{"compound": "SnGe2SiO8", "space_group": "C2", "system": "Ga substituting for Ge, 1 in 4", "method": "PBE", "cell spin magnetic moment [Bohr magnetons]": 1, "highest spin moment of any atom [Bohr magnetons]": 0.455}
{"compound": "GeSi5N8", "space_group": "I-4", "system": "C substituting for N (next to 1 Ge and 2 Si), 1 in 16", "method": "PBE", "theoretical largest eigenvalue gap in the neighborhood of the Fermi level [eV]": 2.120, "theoretical electronic gap between occupied and empty levels [eV]": 0.903}